Calculated properties

We ran HSE06 on the (11-20) surface of Mg2CdZnTe4 (R3m) (6.7 Å film) and found that its mean NN distance is 2.706 angstrom, its distance between the top and bottom atomic planes of the slab is 5.025 angstrom and its closest atom–atom distance is 2.594 angstrom.